Simulation summary

| crystal | case | functional | remark | stable charge state at the a-InGaZn$_4$O$_7$ VBM [e] | stable defect charge for the Fermi level at the bottom of the conduction band of amorphous InGaZn$_4$O$_7$ [e] |
|---|---|---|---|---|---|
| interstitial O near the interface of amorphous Al2O3 on amorphous InGaZn4O7 | 2.3 Å into the amorphous Al2O3 from interface 2, bonded to 3 Al at charge 0, bonded to 3 Al at charge -2 | TASK | one site in one model; shallow levels aren't counted; the defect moves or rebonds away from this site | 0.00 | -2 |